{"formula": "orthorhombic PaCuCsTe3", "sg": "Cmcm", "xc": "r2SCAN+rVV10 shifted to the HSE06 gap", "refractive index along the a axis at 589 nm": 2.78, "index of refraction along b at a wavelength of 589 nm": 2.54, "refractive index n in the crystallographic c direction at λ = 589 nm": 2.88}
{"formula": "C16H20CuN4O6", "sg": "P-1", "xc": "r2SCAN+rVV10 shifted to the HSE06 gap", "principal refractive index at 589 nm (35° from a)": 1.57, "n (λ = 589 nm, E at 15° to b)": 1.78, "n at 589 nm along the indicatrix axis 45° from the crystallographic c axis": 1.91}
{"formula": "monoclinic C7H5ClN2O3", "sg": "P21/c", "xc": "r2SCAN+rVV10 shifted to the HSE06 gap", "index of refraction along b at a wavelength of 589 nm": 1.73, "n at 589 nm along the indicatrix axis 4° from the crystallographic c axis": 1.94, "refractive index (589 nm, nearly ⊥ bc plane)": 2.09}
{"formula": "monoclinic ordered Mg0.5Hg0.5S", "sg": "Cm", "xc": "r2SCAN shifted to the HSE06 gap", "n at 589 nm along the indicatrix axis 19° from the crystallographic c axis": 2.53, "index of refraction along b at a wavelength of 589 nm": 2.67, "principal refractive index at 589 nm (46° from a)": 2.70}
{"formula": "tetragonal copper(II) oxide", "sg": "P42/mmc", "xc": "r2SCAN shifted to the HSE06 gap", "n_⊥c (λ = 589 nm)": 2.61, "refractive index n in the crystallographic c direction at λ = 589 nm": 3.02, "lab value": "CuO (tenorite, C2/c): refractive index = 2.63 (at 589 nm)"}
{"formula": "monoclinic IrRh2K3O6", "sg": "C2/m", "xc": "r2SCAN shifted to the HSE06 gap", "refractive index at 589 nm normal to the ab plane": 2.12, "refractive index along the a axis at 589 nm": 2.59, "index of refraction along b at a wavelength of 589 nm": 2.59}
{"formula": "V3OF11", "sg": "P1", "xc": "r2SCAN+U+rVV10 shifted to the HSE06 gap", "refractive index along the a axis at 589 nm": 1.75, "index of refraction along b at a wavelength of 589 nm": 1.76, "refractive index at 589 nm normal to the ab plane": 1.89}
{"formula": "AgSbCl4", "sg": "C2/c", "xc": "r2SCAN+rVV10 shifted to the HSE06 gap", "index of refraction along b at a wavelength of 589 nm": 2.09, "principal refractive index at 589 nm (3° from a)": 2.18, "refractive index at 589 nm for light polarized nearly perpendicular to the ab plane": 2.47}
{"formula": "monoclinic PdBF5", "sg": "C2/c", "xc": "r2SCAN+rVV10 shifted to the HSE06 gap", "refractive index n at 589 nm for polarisation normal to (100)": 1.48, "index of refraction along b at a wavelength of 589 nm": 1.58, "refractive index n in the crystallographic c direction at λ = 589 nm": 1.88}
{"formula": "BaHoAgSe2S", "sg": "Cmcm", "xc": "r2SCAN+rVV10 shifted to the HSE06 gap", "refractive index along the a axis at 589 nm": 2.74, "index of refraction along b at a wavelength of 589 nm": 2.66, "refractive index n in the crystallographic c direction at λ = 589 nm": 2.69}
{"formula": "rhombohedral CrGdF6", "sg": "R-3", "xc": "r2SCAN+U shifted to the HSE06 gap", "n_⊥c (λ = 589 nm)": 1.50, "refractive index n in the crystallographic c direction at λ = 589 nm": 1.51}
{"formula": "MgZr4(PO4)6", "sg": "Pc", "xc": "r2SCAN shifted to the HSE06 gap", "n at 589 nm along the indicatrix axis 57° from the crystallographic c axis": 1.68, "index of refraction along b at a wavelength of 589 nm": 1.68, "principal refractive index at 589 nm (22° from a)": 1.69}
{"formula": "monoclinic ordered K0.5Na0.5TlCl2", "sg": "P2/m", "xc": "r2SCAN+rVV10 shifted to the HSE06 gap", "index of refraction along b at a wavelength of 589 nm": 1.88, "refractive index along the a axis at 589 nm": 1.88, "refractive index at 589 nm normal to the ab plane": 1.92}
{"formula": "monoclinic Ba2GeS4", "sg": "P21/m", "xc": "r2SCAN+rVV10 shifted to the HSE06 gap", "refractive index (589 nm, nearly ⊥ bc plane)": 2.27, "index of refraction along b at a wavelength of 589 nm": 2.28, "n at 589 nm along the indicatrix axis 10° from the crystallographic c axis": 2.32}
{"formula": "triclinic U3InO10", "sg": "P-1", "xc": "r2SCAN+U shifted to the HSE06 gap", "principal refractive index at 589 nm (48° from a)": 2.09, "n (λ = 589 nm, E at 42° to b)": 2.12, "n at 589 nm along the indicatrix axis 31° from the crystallographic c axis": 2.19}
{"formula": "tetragonal dicalcium manganate", "sg": "I41/acd", "xc": "r2SCAN+U shifted to the HSE06 gap", "n_⊥c (λ = 589 nm)": 2.34, "refractive index n in the crystallographic c direction at λ = 589 nm": 2.31}